First-principles data

| Formula | Space group | Functional | Electronic permittivity | experiment |
|---|---|---|---|---|
| zinc-blende ZnS | F-43m | PBE0 | 5.11 | electronic permittivity = 5.14 (zincblende) |